Crystal & Case & Theory & Remark & Result \\
\hline
reaction TaCp(CO)3* → Ta(CO)3* + (Cp)* on N-terminated ε-TaN(10-11) & - & r2SCAN+rVV10//rev-vdW-DF2 & the same calculation in rev-vdW-DF2 missed its lab check & barrier height from the adsorbed reactant to the transition state 0.40 eV \\
Al(C2H5)3* → Al(C2H5)2* + C2H5* on iPr-amd-precovered (0.6 nm⁻²) Al/Ni-terminated NiAl(110) & 1.64 nm² cell, iPr-amd: N,N'-diisopropylacetamidinate & RPBE//rev-vdW-DF2 & the reactant is unbound in this method, so this means little & barrier height from the adsorbed reactant to the transition state 0.34 eV \\
the reaction Rh(EtCp)(cod)* → Rh(cyclo[CH2CH2CHCHCH2CHCHCH])(EtCp)* + H* on Rh(111) precovered with 5.7 NH per nm² & 1.57 nm² cell, cod: 1,5-cyclooctadiene & RPBE//rev-vdW-DF2 & the reactant is unbound in this method, so this means little & barrier height from the adsorbed reactant to the transition state 1.98 eV \\
CH2CCH(CH2)O(a) → CH2CH(O)CCH(a) + H(a) on the Ir(100) facet & - & r2SCAN+rVV10//rev-vdW-DF2 & the same calculation in rev-vdW-DF2 missed its lab check & barrier height from the adsorbed reactant to the transition state 0.22 eV \\
reaction Al(iPr-amd)I* → AlI* + iPr-amd* on Al/Cu-terminated θ-CuAl2(101) & iPr-amd: N,N'-diisopropylacetamidinate & optB88-vdW//rev-vdW-DF2 & the same calculation in rev-vdW-DF2 missed its lab check & barrier height from the adsorbed reactant to the transition state 1.25 eV \\
reaction SiH3CH3* → CH3* + SiH3* on Si-terminated NiSi2(111) precovered with 5.2 CH3 per nm² & 1.15 nm² cell & rev-vdW-DF2 & this method missed its lab check on clean surfaces' barriers & barrier height from the adsorbed reactant to the transition state 1.82 eV; Ea,rev (from separately adsorbed products) 2.20 eV; energy of the activated complex relative to the reactant in the gas phase 1.55 eV \\
the reaction MoH2Cp2* → MoH2(cyclo[CCHCHCHCH])(Cp)* + H* on Mo(110) precovered with 6.8 O per nm² & 1.75 nm² cell & optB88-vdW//rev-vdW-DF2 & the same calculation in rev-vdW-DF2 missed its lab check on clean surfaces' barriers; an adsorbate's ring lies on the surface, and has nearly left its metal & barrier height from the adsorbed reactant to the transition state 1.34 eV \\
reaction Ru(tmm)(CO)3* → Ru(tmm)(CO)2* + CO* on Al-terminated RuAl(100) precovered with 16.1 H per nm² & 1.61 nm² cell, tmm: trimethylenemethane & r2SCAN+rVV10//rev-vdW-DF2 & the same calculation in rev-vdW-DF2 missed its lab check on clean surfaces' barriers & barrier height from the adsorbed reactant to the transition state 0.84 eV; energy of the activated complex relative to the reactant in the gas phase -2.02 eV; change in transition-state energy from the clean surface, with both energies relative to the gas -0.94 eV \\
adsorbed-state conversion of Hf(NH2)Br3 into Hf(HBr)(NH)Br2 on (100)-oriented HfN with hafnium/nitrogen surface termination & - & rev-vdW-DF2 & this method missed its lab check & barrier height from the adsorbed reactant to the transition state 3.06 eV \\
dissociation of adsorbed N$_{2}$H$_{4}$ into adsorbed NH$_{2}$NH and H on F-precovered Ru(0001) (11.8 F atoms per nm²) & slab cell with a surface area of 1.02 nm² & rev-vdW-DF2 & this method missed its lab check on clean surfaces' barriers; the barrier may be too high, as the path starts above the reactants' lowest state & barrier height from the adsorbed reactant to the transition state 2.31 eV; Ea,rev (from separately adsorbed products) 1.27 eV; change in transition-state energy from the clean surface, with both energies relative to the gas 0.09 eV \\
elementary step CH3CH2C* → CH3CHC* + H* on the Si-terminated (210) surface of HfSi (cell with b < c < a) & - & rev-vdW-DF2 & this method missed its lab check & barrier height from the adsorbed reactant to the transition state 0.53 eV \\
CHCCHCHC* → CCHCHCC* + H*, Al/Cu-terminated η2-CuAl(001), axes b < c < a & - & RPBE//rev-vdW-DF2 & - & barrier height from the adsorbed reactant to the transition state 1.25 eV \\
the reaction CH3F* → CH3* + F* on Si/Ti-terminated C54-TiSi2(131) (axes a < b < c) & - & optB88-vdW//rev-vdW-DF2 & the same calculation in rev-vdW-DF2 missed its lab check; a structure isn't fully relaxed & barrier height from the adsorbed reactant to the transition state 0.44 eV; energy of the activated complex relative to the reactant in the gas phase -0.41 eV \\
CH3CH(CH3)OH(a) → CH3CH(CH3)O(a) + H(a) on the Co(0001) facet & - & rev-vdW-DF2 & this method missed its lab check & barrier height from the adsorbed reactant to the transition state 0.73 eV; energy of the activated complex relative to the reactant in the gas phase 0.03 eV \\
surface reaction Si2Cl6(ads) → 2 SiCl3(ads) on Si-terminated Mo3Si(110) with 3.0 CO per nm² coadsorbed & 1.35 nm² cell & r2SCAN+rVV10//rev-vdW-DF2 & the same calculation in rev-vdW-DF2 missed its lab check on clean surfaces' barriers; DFT didn't follow the whole path & barrier height from the adsorbed reactant to the transition state 0.98 eV \\
reaction Ni(dmap)2* → Ni(CH3N(CH3)CH2C(CH3)O)(dmap)* + H* on Ni/Si-terminated NiSi(111) precovered with 3.9 CH3 per nm² & 1.54 nm² cell, dmap: 1-dimethylamino-2-propoxide & r2SCAN+rVV10//rev-vdW-DF2 & the same calculation in rev-vdW-DF2 missed its lab check on clean surfaces' barriers; a bond is so stretched that an adsorbate may be little more than its pieces; the barrier may be far too high, as the path may not begin at the reactant's lowest pose; the layer rearranges into a higher form than its reference, and a lower one may exist & barrier height from the adsorbed reactant to the transition state 3.45 eV \\